Crystal, Case, Theory, Remark, "Activation energy of the reaction from the adsorbed state, from the local Arrhenius slope at 250 °C [eV]", "log10 of the first-order rate constant for reaction of the adsorbed species, in s⁻¹, at 250 °C", log10 of the reverse rate constant in s⁻¹ at 250 °C, "log10 of the site-normalised forward rate (s⁻¹) at 250 °C, reverse step neglected"
amorphous SiO2 with 4.1 OH per nm², "reaction iPrOH → OiPr* + H* (by O-H scission, opening one of the surface's Si-O bonds; iPrOH = isopropanol), 1.45 nm² cell, gas at 10 Pa", transition-state theory on optB88-vdW//r²SCAN+rVV10, r2SCAN+rVV10 missed its lab check on sticking probabilities; a higher saddle may lie on the way; a lower path may exist; one patch of a glass that a learned potential made; the slab has a lower form; with estimated vibrations, 1.41, -0.6, 1.8, -2.6